* (111)-oriented TiN with one NH on every N site of the next growth layer, surface N atom (bonded to 2 Ti; accepting an H bond from O; level with the adsorbate-free surface's top heavy atom) beside reacted O3 (split into HO2 (with H from the slab, on Ti) and O (on Ti)), surface concentration Γ = 1.08 nm⁻²: r²SCAN on r²SCAN+rVV10 geometries (remark: an idealized termination; other products may be lower) Bader charge of N (ground state) -1.30 e, Bader charge of N (with the core hole, counting its charge) -1.17 e